ordered Sr0.75Ca0.25O (Cmmm, No. 65) by r2SCAN meta-GGA → root-mean-square displacement of Sr along one axis at 298 K 0.074 Å, root-mean-square displacement of Ca along one axis at 298 K 0.083 Å, root-mean-square displacement of O along one axis at 298 K 0.087 Å
L21 DyAg2In by r2SCAN meta-GGA → root-mean-square displacement of Dy along one axis at 298 K 0.102 Å, root-mean-square displacement of Ag along one axis at 298 K 0.128 Å, root-mean-square displacement of In along one axis at 298 K 0.099 Å